Simulation summary

intermetallic KInBi (P4/nmm, no. 129); r2SCAN+rVV10; median-to-maximum ratio of the plasma frequencies along the three principal axes 1; flat-surface solar absorptance 56 %; T_vis (daylight, 10 nm thick film) 42 %; quasi-static Q_LSPR (−ε1/ε2) at 1550 nm 2.58; reflectivity R(λ = 1550 nm) 67 %; variation of reflectance R with polarisation at 1550 nm 66 points
BeAlB4 (beryllium aluminum boride) (Cmcm, no. 63); DFT (r2SCAN); median-to-maximum ratio of the plasma frequencies along the three principal axes 0.82; flat-surface solar absorptance 46 %; T_vis (daylight, 10 nm thick film) 31 %; quasi-static Q_LSPR (−ε1/ε2) at 633 nm 0.00; reflectivity R(λ = 633 nm) 43 %; variation of reflectance R with polarisation at 633 nm 24 points
lithiated spinel LiTiO2; DFT (r2SCAN); median-to-maximum ratio of the plasma frequencies along the three principal axes 1; flat-surface solar absorptance 60 %; T_vis (daylight, 10 nm thick film) 95 %; quasi-static Q_LSPR (−ε1/ε2) at 633 nm 1.15; reflectivity R(λ = 633 nm) 51 %; mean imaginary relative permittivity ε″ due to interband transitions in the 800–2500 nm range 16.8
hexagonal NiTe; r2SCAN+rVV10; median-to-maximum ratio of the plasma frequencies along the three principal axes 0.81; flat-surface solar absorptance 31 %; quasi-static Q_LSPR (−ε1/ε2) at 350 nm 0.00; reflectivity R(λ = 350 nm) 40 %; variation of reflectance R with polarisation at 350 nm 1 points
intermetallic Ca2Pd2Sn (C2/c, no. 15); DFT (r2SCAN); median-to-maximum ratio of the plasma frequencies along the three principal axes 0.63; flat-surface solar absorptance 42 %; T_vis (daylight, 10 nm thick film) 35 %; quasi-static Q_LSPR (−ε1/ε2) at 633 nm 0.38; reflectivity R(λ = 633 nm) 60 %; variation of reflectance R with polarisation at 633 nm 15 points
LiMg4InSi (lithium magnesium indium silicide) (P4/mmm, no. 123); DFT (r2SCAN); median-to-maximum ratio of the plasma frequencies along the three principal axes 1; flat-surface solar absorptance 46 %; T_vis (daylight, 10 nm thick film) 9 %; quasi-static Q_LSPR (−ε1/ε2) at 300 nm 1.54; reflectivity R(λ = 300 nm) 74 %; variation of reflectance R with polarisation at 300 nm 2 points
CaDyTe2 (calcium dysprosium telluride) (P4/mmm, no. 123); DFT (r2SCAN); median-to-maximum ratio of the plasma frequencies along the three principal axes 1; flat-surface solar absorptance 61 %; T_vis (daylight, 10 nm thick film) 89 %; quasi-static Q_LSPR (−ε1/ε2) at 633 nm 0.00; reflectivity R(λ = 633 nm) 7 %; variation of reflectance R with polarisation at 633 nm 0 points
Ti6ON (P-31c); DFT (r2SCAN); median-to-maximum ratio of the plasma frequencies along the three principal axes 0.52; flat-surface solar absorptance 45 %; T_vis (daylight, 200 nm thick film) 0.00 %; quasi-static Q_LSPR (−ε1/ε2) at 555 nm 0.00; reflectivity R(λ = 555 nm) 51 %; variation of reflectance R with polarisation at 555 nm 1 points
Co2NiSi6 (cobalt nickel silicide) (P-3m1, no. 164); DFT (r2SCAN); median-to-maximum ratio of the plasma frequencies along the three principal axes 1; flat-surface solar absorptance 47 %; T_vis (daylight, 10 nm thick film) 47 %; quasi-static Q_LSPR (−ε1/ε2) at 532 nm 0.00; reflectivity R(λ = 532 nm) 33 %; variation of reflectance R with polarisation at 532 nm 1 points
Th2Te5 (C2/m); r2SCAN+D4; median-to-maximum ratio of the plasma frequencies along the three principal axes 0.31; flat-surface solar absorptance 62 %
Hf5C4Cl2 (P-3m1, no. 164); DFT (r2SCAN); median-to-maximum ratio of the plasma frequencies along the three principal axes 1; flat-surface solar absorptance 56 %; T_vis (daylight, 200 nm thick film) 2 %; quasi-static Q_LSPR (−ε1/ε2) at 555 nm 0.00; reflectivity R(λ = 555 nm) 24 %; variation of reflectance R with polarisation at 555 nm 7 points
intermetallic Li2PtIn (F-43m, no. 216); DFT (r2SCAN); median-to-maximum ratio of the plasma frequencies along the three principal axes 1; flat-surface solar absorptance 22 %; T_vis (daylight, 10 nm thick film) 50 %; quasi-static Q_LSPR (−ε1/ε2) at 633 nm 2.26; reflectivity R(λ = 633 nm) 81 %; variation of reflectance R with polarisation at 633 nm 0 points
intermetallic Pa2Fe3Co (Cm, no. 8); DFT (r2SCAN); median-to-maximum ratio of the plasma frequencies along the three principal axes 0.73; flat-surface solar absorptance 40 %; T_vis (daylight, 10 nm thick film) 16 %; quasi-static Q_LSPR (−ε1/ε2) at 633 nm 0.00; reflectivity R(λ = 633 nm) 58 %; variation of reflectance R with polarisation at 633 nm 7 points
SbAs2Se6 (C2/c, no. 15); r2SCAN+rVV10; median-to-maximum ratio of the plasma frequencies along the three principal axes 0.56; flat-surface solar absorptance 55 %; T_vis (daylight, 200 nm thick film) 0.00 %; quasi-static Q_LSPR (−ε1/ε2) at 555 nm 0.00; reflectivity R(λ = 555 nm) 49 %; variation of reflectance R with polarisation at 555 nm 10 points
Pt2Si (platinum silicide) (I4/mmm, no. 139); DFT (r2SCAN); median-to-maximum ratio of the plasma frequencies along the three principal axes 0.66; flat-surface solar absorptance 33 %; T_vis (daylight, 200 nm thick film) 0.00 %; quasi-static Q_LSPR (−ε1/ε2) at 555 nm 0.36; reflectivity R(λ = 555 nm) 61 %; variation of reflectance R with polarisation at 555 nm 16 points
In8SbAs7 (F-43m); r2SCAN+rVV10 (remark: only rough, in a semimetal); median-to-maximum ratio of the plasma frequencies along the three principal axes 1
CuPb2 (P42/mnm); DFT (r2SCAN); median-to-maximum ratio of the plasma frequencies along the three principal axes 0.94; flat-surface solar absorptance 27 %; T_vis (daylight, 10 nm thick film) 15 %; quasi-static Q_LSPR (−ε1/ε2) at 633 nm 0.71; reflectivity R(λ = 633 nm) 75 %; variation of reflectance R with polarisation at 633 nm 4 points
TiSe2 (R-3m), wavelength: 700, thickness: 10; r2SCAN+D4 (remark: only rough, in a semimetal); median-to-maximum ratio of the plasma frequencies along the three principal axes 1
TbDyTe2 (terbium dysprosium telluride) (R-3m, no. 166); DFT (r2SCAN); median-to-maximum ratio of the plasma frequencies along the three principal axes 1; flat-surface solar absorptance 41 %; T_vis (daylight, 10 nm thick film) 74 %; quasi-static Q_LSPR (−ε1/ε2) at 532 nm 0.09; reflectivity R(λ = 532 nm) 25 %; variation of reflectance R with polarisation at 532 nm 0 points
intermetallic LiCu (Pm-3m, no. 221); DFT (r2SCAN); median-to-maximum ratio of the plasma frequencies along the three principal axes 1; flat-surface solar absorptance 16 %; T_vis (daylight, 10 nm thick film) 42 %; quasi-static Q_LSPR (−ε1/ε2) at 633 nm 3.50; reflectivity R(λ = 633 nm) 89 %; variation of reflectance R with polarisation at 633 nm 0 points
CaLaMg2Au3Te2 (P4/nmm, no. 129); DFT (r2SCAN); median-to-maximum ratio of the plasma frequencies along the three principal axes 1; flat-surface solar absorptance 44 %; T_vis (daylight, 10 nm thick film) 32 %; quasi-static Q_LSPR (−ε1/ε2) at 633 nm 0.15; reflectivity R(λ = 633 nm) 60 %; variation of reflectance R with polarisation at 633 nm 5 points
Pr2ZnSb4 (P-4m2); DFT (r2SCAN); median-to-maximum ratio of the plasma frequencies along the three principal axes 1; flat-surface solar absorptance 48 %; T_vis (daylight, 10 nm thick film) 29 %; quasi-static Q_LSPR (−ε1/ε2) at 633 nm 0.00; reflectivity R(λ = 633 nm) 45 %; variation of reflectance R with polarisation at 633 nm 1 points
WAl2C2O (R3m, no. 160); DFT (r2SCAN); median-to-maximum ratio of the plasma frequencies along the three principal axes 1; flat-surface solar absorptance 53 %; T_vis (daylight, 200 nm thick film) 0.00 %; quasi-static Q_LSPR (−ε1/ε2) at 555 nm 0.00; reflectivity R(λ = 555 nm) 34 %; variation of reflectance R with polarisation at 555 nm 7 points
MgPd5S (magnesium palladium sulfide) (P4/mmm, no. 123); DFT (r2SCAN); median-to-maximum ratio of the plasma frequencies along the three principal axes 0.84; flat-surface solar absorptance 38 %; T_vis (daylight, 10 nm thick film) 26 %; quasi-static Q_LSPR (−ε1/ε2) at 633 nm 0.51; reflectivity R(λ = 633 nm) 65 %; variation of reflectance R with polarisation at 633 nm 6 points
ScZrN (scandium zirconium nitride) (P-6m2, no. 187); r2SCAN+rVV10; median-to-maximum ratio of the plasma frequencies along the three principal axes 1; flat-surface solar absorptance 47 %; T_vis (daylight, 10 nm thick film) 28 %; quasi-static Q_LSPR (−ε1/ε2) at 633 nm 0.00; reflectivity R(λ = 633 nm) 50 %; variation of reflectance R with polarisation at 633 nm 9 points
PbBi3Te2 (P-3m1); r2SCAN+rVV10; median-to-maximum ratio of the plasma frequencies along the three principal axes 1; flat-surface solar absorptance 18 %; quasi-static Q_LSPR (−ε1/ε2) at 350 nm 3.61; reflectivity R(λ = 350 nm) 85 %; variation of reflectance R with polarisation at 350 nm 2 points
Y5Sn2Te5 (yttrium tin telluride) (I4/mmm, no. 139); DFT (r2SCAN); median-to-maximum ratio of the plasma frequencies along the three principal axes 1; flat-surface solar absorptance 55 %; T_vis (daylight, 200 nm thick film) 0.00 %; quasi-static Q_LSPR (−ε1/ε2) at 555 nm 0.00; reflectivity R(λ = 555 nm) 27 %; variation of reflectance R with polarisation at 555 nm 7 points
intermetallic Li3Pd (Fm-3m, no. 225); DFT (r2SCAN); median-to-maximum ratio of the plasma frequencies along the three principal axes 1; flat-surface solar absorptance 28 %; T_vis (daylight, 10 nm thick film) 43 %; quasi-static Q_LSPR (−ε1/ε2) at 633 nm 1.22; reflectivity R(λ = 633 nm) 71 %; variation of reflectance R with polarisation at 633 nm 0 points
Ba3ScTe5 (barium scandium telluride) (P63/mcm, no. 193); DFT (r2SCAN); median-to-maximum ratio of the plasma frequencies along the three principal axes 0.04; flat-surface solar absorptance 67 %; T_vis (daylight, 10 nm thick film) 63 %; quasi-static Q_LSPR (−ε1/ε2) at 633 nm 0.00; reflectivity R(λ = 633 nm) 23 %; variation of reflectance R with polarisation at 633 nm 17 points
SnTaSe2 (tin tantalum selenide) (P63/mmc, no. 194); DFT (r2SCAN); median-to-maximum ratio of the plasma frequencies along the three principal axes 1; flat-surface solar absorptance 50 %; T_vis (daylight, 10 nm thick film) 47 %; quasi-static Q_LSPR (−ε1/ε2) at 633 nm 0.09; reflectivity R(λ = 633 nm) 49 %; variation of reflectance R with polarisation at 633 nm 18 points
intermetallic Mg5In (Cmcm, no. 63); DFT (r2SCAN); median-to-maximum ratio of the plasma frequencies along the three principal axes 0.99; flat-surface solar absorptance 10 %; T_vis (daylight, 10 nm thick film) 22 %; quasi-static Q_LSPR (−ε1/ε2) at 633 nm 2.98; reflectivity R(λ = 633 nm) 90 %; variation of reflectance R with polarisation at 633 nm 1 points
intermetallic PdCu4Cd4In (R3m, no. 160); DFT (r2SCAN); median-to-maximum ratio of the plasma frequencies along the three principal axes 1; flat-surface solar absorptance 22 %; T_vis (daylight, 10 nm thick film) 43 %; quasi-static Q_LSPR (−ε1/ε2) at 633 nm 1.45; reflectivity R(λ = 633 nm) 69 %; variation of reflectance R with polarisation at 633 nm 1 points